bare TiN(100), reaction [CHO2]* + MoO2Cl2 → Cl* + [CHO2]MoO2Cl* at a full inhibitor layer of HCOOH (bound by HCOOH → CHO2* + ½ H2; 5.6 per nm²), 1.78 nm² cell, gas at 10 Pa | transition-state theory on optB88-vdW//r²SCAN+rVV10 (remark: not checked against measurements; from a constrained structure, not a true saddle; the constraint may raise the top; with estimated vibrations) | Arrhenius activation energy Ea with the adsorbed state as initial state, T = 400 °C: 0.87 eV | log10(k/s⁻¹) from the adsorbed state at 400 °C: 4.0 | log10 of the forward rate per site in s⁻¹ at 400 °C, ignoring the reverse reaction: -4.7
clean Ru(0001) surface, tetrakis(dimethylamido)titanium adsorbed on a full inhibitor layer of acetylacetone (enol) (bound by Hacac → C5H7O2* + ½ H2; 2.5 per nm²), A = 1.57 nm² per cell | transition-state theory on optB88-vdW//r²SCAN+rVV10 (remark: not checked against measurements; with estimated vibrations) | Arrhenius parameter Ea of molecular desorption at 250 °C: 1.00 eV | log10(k_des/s⁻¹) for molecular desorption at 150 °C: 6.9 | log10(k_des/s⁻¹) for molecular desorption at 250 °C: 9.2 | log10(k_des/s⁻¹) for molecular desorption at 350 °C: 10.7
zinc-blende InP (space group F-43m), Fe on In's site | r²SCAN+rVV10 | dNN(Fe–P) at q = 0: 2.34 angstrom | Fe displacement from the ideal lattice site, charge state 0: 0.04 angstrom | dNN(Fe–P) at q = -1: 2.38 angstrom | Fe displacement from the ideal lattice site, charge state -1: 0.05 angstrom
gas-phase reaction Mo(MeCp)(CO)(NO) + Si(NH2)4 → MoH(NHSi(NH2)3)(MeCp)(CO)(NO), second reactant: a molecular model of an amino group; surface modeled: silicon nitride | PBE0-D3(BJ)//ωB97X-D3(BJ) (remark: not checked against measurements) | enthalpy barrier at 298 K with respect to the free reactants on the singlet potential energy surface: -18.6 kJ/mol
BN (space group F-43m), Cl on N's site | DFT-r2SCAN | dNN(Cl–B) at q = -1: 1.78 angstrom | Cl displacement from the ideal lattice site, charge state -1: 0.02 angstrom | dNN(Cl–B) at q = -2: 1.76 angstrom | Cl displacement from the ideal lattice site, charge state -2: 0.01 angstrom
MoCl3 adsorbed on the Mo (111) facet | optB88-vdW//rev-vdW-DF2 (remark: the same calculation in rev-vdW-DF2 missed its lab check on binding energies; some starts fell apart, so it may be short-lived) | Gibbs free energy change on adsorption (harmonic) at 200 °C and 10 Pa: -5.61 eV | Gibbs free energy change on adsorption (harmonic) at 300 °C and 10 Pa: -5.33 eV | Gibbs free energy change on adsorption (harmonic) at 400 °C and 10 Pa: -5.04 eV
gas-phase ion-pair formation e⁻ + AlMe(iBu) → AlMe⁺ + iBu⁻ + e⁻ | B2GP-PLYP-D3(BJ)//ωB97X-D3(BJ) (remark: not checked against measurements) | 0 K thermochemical limit for the reaction: 9.39 eV
amorphous Ga-Zn-O with Ga:Zn = 5:1, Ga atom (bonded to 4 O at 1.82 to 1.87 Å), sample 2, generated by quenching, no defect introduced | DFT-r2SCAN (remark: such values missed their lab check; a learned potential made the glass) | C_Q(⁷¹Ga): 20.5 MHz | EFG asymmetry parameter η: 0.87
S adatom on bcc W(100), one per surface cell, surface area per cell: 161 Å² | DFT-r2SCAN (remark: the bare face reconstructs in this cell) | mean W-S bond length at the interface with the substrate, added-atom bonds only: 2.57 angstrom
wurtzite GaN, nitrogen monovacancy adjacent to hydrogen in an interstitial position, charge +1, spin 1/2, about Cs symmetry, nucleus: Ga with 3 N at 1.91 to 1.95 Å, with the most spin, mean of 2 alike | DD-PBE0 on HSE06 geometries (remark: this charge is never the stable one) | CQ(⁶⁹Ga): 51.5 MHz | site spin magnetisation (Voronoi-cell integration): 0.216 electrons
aqueous cleavage of the Si-N bond of SiCl(OH)2-NHSiH3 (a cluster model of nitride with leftover Cl) by water, associative pathway in pure water, 3 extra explicit H2O | ωB97M-V/SMD//B3LYP-D4 (remark: this method missed its lab check; ωB97M-V's Si-N barriers are far below those from measured etch rates) | gas-phase electronic contribution to ΔG‡ at 25 °C: 31.5 kJ/mol | continuum solvation component of the Gibbs free energy barrier at 25 °C: -41.7 kJ/mol | zero-point correction to the Gibbs free energy barrier at 25 °C: 15.9 kJ/mol | thermal enthalpy contribution to ΔG‡ at 25 °C: -5.2 kJ/mol | −TΔS contribution to ΔG‡ at 25 °C: 56.3 kJ/mol
gas-phase reaction e + WF3(OH) → WF2(OH) + F⁺ + 2e | CCSD(T)//ωB97X-D3(BJ) (remark: not checked against measurements; a ground state's spin is unsure) | 0 K thermochemical limit for the reaction: 22.84 eV
nitrided SiO2/Si(110), Si dangling bond (backed by three Si, a centre of the Pb family) near the interface, 1.0 Å deep in the Si from interface 2, EF = Ev(Si), H2-molecule reservoir | DFT-r2SCAN (remark: one site in one model; not checked against measurements) | defect formation energy at charge +1, measured from the H-passivated configuration of the site: 1.20 eV | defect formation energy at charge 0, measured from the H-passivated configuration of the site: 1.08 eV | defect formation energy at charge -1, measured from the H-passivated configuration of the site: 1.75 eV
the reaction CNH2* → NH2* + C* on Si-terminated hexagonal MoSi2(10-11) | harmonic transition-state theory on RPBE//rev-vdW-DF2 | log₁₀ of the forward rate constant kf (s⁻¹) at 200 °C: -2.4 | log₁₀ of the forward rate constant kf (s⁻¹) at 300 °C: 0.2 | log₁₀ of the forward rate constant kf (s⁻¹) at 400 °C: 2.0 | common logarithm of the rate constant of the back reaction in s⁻¹ per site, at 300 °C and unit coverages: -6.4
InGaZnO4 in the amorphous phase, O atom (bonded to 1 In, 1 Ga and 1 Zn; 3.63 Å from the defect) at interstitial H (charge -1; as a hydroxyl; nearest metals Zn at 2.5 Å, Ga at 2.6 Å, Ga at 2.6 Å, Zn at 2.7 Å and In at 3.0 Å) | DFT-r2SCAN (remark: such values missed their lab check; a learned potential made the glass; it may ionize in a larger cell; metals trap two of the electrons, and in HSE06 such forms are almost never as stable as charge +1; includes a lasting rearrangement of the glass) | ¹⁷O NMR quadrupolar coupling parameter C_Q: 5.54 MHz | EFG asymmetry parameter η: 0.78
gas-phase DEA channel GeCl3(NH2) + e⁻ → GeCl3 + NH2⁻ | CCSD(T)//ωB97X-D3(BJ) (remark: not checked against measurements) | 0 K thermochemical limit for the reaction: 2.93 eV
surface dissociation step CH3C(O)CC(CH3)O* + * → CH3CCC(CH3)O* + O* on Al/Rh-terminated RhAl(110) | RPBE//rev-vdW-DF2 | forward barrier Ea,fwd, referenced to the adsorbed reactant: 1.01 eV
low quartz (SiO2), hydrogen in an interstitial position, net magnetization 0 μB (q = +1), 1 μB (q = 0) | DFT-r2SCAN (remark: a lower electronic state was found; one charge is never the lowest (negative U); one vibration describes it poorly; from an extrapolated curve; such barriers missed their lab check, and real ones can be far lower) | ΔEb for electron capture, q = +1 (classical, from potential energy curves along the configuration coordinate): 0.43 eV | Marcus barrier for electron capture in charge state +1: 0.31 eV | Marcus hole-capture barrier, q = 0: 0.00 eV
interstitial hydrogen in amorphous indium gallium zinc oxide (In:Ga:Zn = 1:1:4), charge +1 (hydroxyl), O–Zn bond lengths 1.97, 2.07 and 2.09 Å, H to next O 1.91 Å | DFT-r2SCAN (remark: a learned potential made the glass; this method's wavenumbers just missed their lab check) | harmonic vibrational frequency of the O-H stretch: 3590 1/cm | O–H distance: 0.970 angstrom | Bader net charge on hydrogen: 0.58 e
gaseous FeO2, name: iron dioxide | ωB97M-V//ωB97X-D3(BJ) (remark: a ground state's spin is unsure) | O 2p character of the added electron's orbital in the geometry-optimised anion: 89 % | Fe 3d character of the added electron's orbital in the geometry-optimised anion: 8 % | root-mean-square radius of the excess electron's orbital at the optimized anion geometry: 1.2 angstrom
an isolated pair of neutral Ga and Bi atoms, lowest electronic state found, head-on collision, by centre-of-mass energy | scalar-relativistic ωB97M-V (remark: not checked against measurements; lacks spin-orbit coupling, which matters here) | classical turning point at 1 eV: 2.034 angstrom | classical turning point at 3 eV: 1.898 angstrom | classical turning point at 10 eV: 1.674 angstrom | classical turning point at 30 eV: 1.435 angstrom | classical turning point at 100 eV: 1.164 angstrom
amorphous In-Ga-Zn oxide (In:Ga:Zn = 3:2:1), O atom (bonded to 3 Ga; to 1 In and 2 Ga without the defect; 3.52 Å from the defect) at interstitial H (charge -1; as a hydroxyl; nearest metals In at 2.6 Å, In at 2.7 Å, In at 2.9 Å, In at 2.9 Å and Ga at 3.2 Å) | DFT-r2SCAN (remark: not checked against measurements; a learned potential made the glass; it may ionize in a larger cell; metals trap two of the electrons, and in HSE06 such forms are almost never as stable as charge +1; without the cell's charged background, about 0.2 eV higher per unit of positive charge; with the core hole its sign may differ) | initial-state contribution to the O 1s binding energy shift from the average over O atoms in the defect-free film: -0.20 eV | defect-induced initial-state shift in the O 1s binding energy of the same atom: -0.34 eV
MgIn3 (space group Pm-3m) | DFT-r2SCAN (remark: not checked against measurements) | ρ₀λ product (constant mean free path approximation): 9.69 ×10⁻¹⁶ Ω m²
layered hexagonal AlN alloyed with La (8.33% of the cation sublattice), flat layers imposed, epitaxially strained to the (0001) plane of the wurtzite phase at +1% biaxial strain, single Al44La4N48 SQS | DFT (LDA) (remark: not checked against measurements) | ΔE vs. wurtzite film: 354.0 meV per formula unit